Simulation summary

Compound & Space group & System & Method & Remark & Result \\
\hline
BeZn2SeTe2 & P3m1 & (11-20) surface, t_film = 6.1 Å & r2SCAN & - & electron affinity 3.69 eV \\
LiCd2GaSeS3 & Cm & - & MACE-MPA-0 (machine-learned potential) & - & transverse speed of sound in a polycrystal 2.067 km/s; elastic Debye temperature 237.9 K \\
HfTi2Te6 & P-31m & - & r²SCAN-L & - & density of states within about 0.4 eV of the Fermi level 0.491 states/eV per atom \\
IrIn & C2/m & (100) surface, 17.4 Å film & r2SCAN & - & theoretical band gap 0.00 eV \\
Ti4C3Ge & P63/mmc & - & r2SCAN & - & formation energy -1.01 eV per atom \\
Ba2Ga3Ge & P6/mmm & - & r²SCAN+D3(BJ) & doubtful: it includes the strain energy of another functional's geometry & energy of mixing from BaGa2 and BaGe2 in the P6/mmm structure -67.11 meV/atom \\
Nb10Ge7 & P-31m & neutral niobium vacancy (site 3 of 3), calculated in a cell of 34 atoms & PBEsol & - & density of states within about 0.4 eV of the Fermi level 0.525 states/eV per atom \\
LiIrF6 & R-3 & (10-10) surface, 4.5 Å film & HISS & doubtful: this k-mesh is coarse for a metal & electron affinity 7.52 eV \\
RbKPt2O4 & Amm2 & - & PBEsol & - & bulk modulus 32 GPa \\
β-RbCrCl3 & C2/m & (100) surface, t_film = 12.0 Å & AM05 & not the ground state & magnetic moment 0.80 μB per atom \\
K4Hf5O12 & P-3m1 & - & PBEsol & - & theoretical widest gap near the Fermi level 3.279 eV; theoretical gap between filled and empty levels 3.279 eV \\
Hf3TaSe8 & P-3m1 & neutral interstitial oxygen, calculated in a cell of 36 atoms & HISS & - & density of states within about 0.4 eV of the Fermi level 0.173 states/eV per atom \\
GdSF & P4/nmm & neutral interstitial lithium, calculated in a cell of 24 atoms & HSE06 & doubtful & largest spin moment on one atom 6.871 μB \\
YSc3Pd8Cu4 & Immm & - & SevenNet-l3i5 (machine-learned potential) & - & bulk modulus 125 GPa \\
Zr3GeO8 & I-42m & rhenium atom occupying a germanium lattice site, 1 in every 4 substituted & LDA & - & net spin moment of the cell 1 μB \\
PrTeCl & P4/nmm & (100) surface, t_film = 6.6 Å & PBEsol+SOC & - & magnetic moment 0.66 μB per atom \\